compound  symmetry  case  functional  result
hexagonal Al3Rh  P6_3/mmc, no. 194  cell parameters taken from CoAl3  r²SCAN+rVV10  density of states within about 0.2 eV of the Fermi level 0.160 states/eV per atom
tetragonal AlHgZn  P4/nmm, no. 129  -  PBEsol  volume 18 Å³ per atom